Simulation summary

Ge5SiN8 [Pm], In substituting for Ge (site 3 of 5), 10% In; BLYP+D3 (remark: doubtful: the moment doesn't fit the electron count, so bands are partly filled on this k-mesh); net spin moment of the cell: 0.868 μB; largest spin moment on one atom: 0.358 μB
Bi2FeAlO6 [R3], Cd substituting for Bi (site 1 of 2), 1 in 8; PBEsol (remark: not the ground state; doubtful: the moment doesn't fit the electron count, so bands are partly filled on this k-mesh); net spin moment of the cell: 17.58 μB; largest spin moment on one atom: 3.889 μB
Lu4S5O [C2, no. 5], As_S (site 3 of 3), 5% As; PBEsol+D3(BJ); net spin moment of the cell: 1 μB; largest spin moment on one atom: 0.545 μB
In2Ga2P3As [R3m, no. 160], neutral In_As, 32-atom cell; HSE06 (remark: doubtful); net spin moment of the cell: 0.492 μB; largest spin moment on one atom: 0.091 μB